Calculated properties

gas-phase reaction HfI4 + SiF(OSiH3)3 → HfFI3 + SiI(OSiH3)3, second reactant: a molecular model of a fluoride; surface modeled: silica | ωB97X-D3(BJ) | reaction entropy at 298 K and 1 bar: 23.7 J/(mol K) | zero-point contribution to the reaction enthalpy: -2.0 kJ/mol
amorphous oxide with a metal composition of In:Ga:Zn = 1:2:1, In atom (neighbours O at 2.03, 2.11, 2.14, 2.20 and 2.36 Å; nearest metal Ga at 3.15 Å; 2.75 Å from the defect) at an O vacancy (charge +1; the missing O was bonded to 3 In; nearest metals In at 2.0 Å, In at 2.2 Å, In at 2.8 Å, Ga at 3.3 Å and Ga at 3.9 Å) | LAK on r2SCAN geometries (remark: not checked against measurements; a learned potential made the glass; the isotropic part lacks core polarization; this form is never the stable one in HSE06) | isotropic ¹¹⁵In hyperfine coupling: 90.0 MHz | principal ¹¹⁵In hyperfine value (smallest in size): 90.0 MHz | principal ¹¹⁵In hyperfine value (middle in size): 90.0 MHz | principal ¹¹⁵In hyperfine value (largest in size): 92.0 MHz